Simulation summary

[hybrid DFT (HSE06)] Si2ON2 (space group Cmc21), Mn on Si's site: distance from the Mn atom to its nearest neighbour, O (charge +1) = 1.68 Å, displacement of the Mn atom from the lattice site (charge +1) = 0.06 Å, distance from the Mn atom to its nearest neighbour, O (charge 0) = 1.77 Å, displacement of the Mn atom from the lattice site (charge 0) = 0.13 Å, distance from the Mn atom to its nearest neighbour, O (charge -1) = 1.81 Å, displacement of the Mn atom from the lattice site (charge -1) = 0.20 Å